DFT results

| formula | case | theory | remark | electric quadrupole coupling constant C_Q of the O-17 nucleus [MHz] |
|---|---|---|---|---|
| low-density amorphous InGaZnO₄ (4.75 g/cm³) | O atom (bonded to 2 In and 1 Ga; 3.87 Å from the defect) at an O vacancy holding one H (charge +1; as H on metal; the missing O was bonded to 2 In and 1 Ga; nearest metals Ga at 1.8 Å, In at 2.3 Å, In at 2.4 Å, Ga at 3.3 Å and Zn at 3.4 Å) | LAK on r2SCAN geometries | such values missed their lab check; a learned potential made the glass | 4.57 |